DFT results

Calculations on antimony at the Σ17 (530)[001] symmetric tilt boundary of bcc Mo (area per solute atom of 0.87 nm²) with RPBE (remark: the same calculation in r2SCAN missed its lab check) yield an energy change on moving the solute from a substitutional site in bulk Mo to the most stable segregation site of -0.90 eV.